Q: What does DFT (r2SCAN) give for monoclinic titanium aluminum silicide (Ti$_4$AlSi$_3$) (space group #6) (-1.6% biaxial strain in the (010) plane)?
A: The volume is 15 Å^3/atom.

Task: estimate the MACE-MPA-0 (machine-learned potential) result for hexagonal niobium chromium selenide (NbCrSe$_2$) (space group #187) (-2% biaxial strain in the (10-10) plane) (remark: not the ground state).
Answer: volume 22 Å^3/atom

Q: What does PET-OMAD-S (machine-learned potential) give for Sn3HfF10 (space group Pmmm) (at 3 GPa)?
A: The volume is 13 Å^3/atom.

Task: estimate the DFT (LDA) result for tetragonal GeS$_2$ (germanium disulphide) (space group #122) (on the lattice of SiS2).
Answer: mean distance to the closest neighbouring atom 2.205 Å and mean Ge-site bond distance (CN = 4) 2.205 Å

Task: estimate the DFT (PBEsol) result for MnCu3 (space group Cmmm) (remark: not the ground state).
Answer: average DOS within approximately ±0.2 eV of the Fermi level 0.469 states/eV per atom, average Fermi velocity 4.316 10⁵ m/s, spin polarization ratio near the Fermi energy -29.93 % and maximum atom-resolved spin moment 3.172 Bohr magnetons

Q: What does DFT (LDA) give for orthorhombic zirconium vanadium ruthenium silicide (Zr$_2$VRu$_3$Si$_3$) (space group #38)?
A: The average DOS within approximately ±0.2 eV of the Fermi level is 0.704 states/eV per atom, the spin polarization ratio near the Fermi energy is 4.36 % and the maximum atom-resolved spin moment is 0.435 Bohr magnetons.

Q: What does MACE-MPA-0 (machine-learned potential) give for orthorhombic Li$_2$SeO$_4$ (lithium selenate) (space group #63)?
A: The wavenumber of the lowest-lying optical phonon at the Brillouin zone centre (negative if imaginary) is 84.53 cm⁻¹.

Task: estimate the HSE06@PBE result for calcite-type nitrate of soda.
Answer: calculated direct band gap 5.640 eV

Q: What does PET-OMat-S (machine-learned potential) give for Al7N2P3As2 (space group Imm2)?
A: The heat of formation is -0.6 eV/atom.

Task: estimate the DFT (r2SCAN) result for cubic Ac-Zn-Sn compound Ac$_2$ZnSn (space group #225) (+1% biaxial strain in the (001) plane).
Answer: average DOS within approximately ±0.2 eV of the Fermi level 0.794 states/eV per atom, average Fermi velocity 3.980 10⁵ m/s, strain energy per atom 1.115 meV atom⁻¹ and direction-averaged in-plane stress σ$_{ip}$ (positive for tension) 0.533 GPa

Q: What does LDA (VWN) give for AuAgSn (space group R3m) (remark: doubtful)?
A: The average Fermi velocity is 9.081 10⁵ m/s.

Q: What does DFT (PBEsol) give for a free-standing 2D crystal of tantalum tungsten selenide (TaWSe$_4$)?
A: The average DOS within approximately ±0.2 eV of the Fermi level is 0.537 states/eV per atom.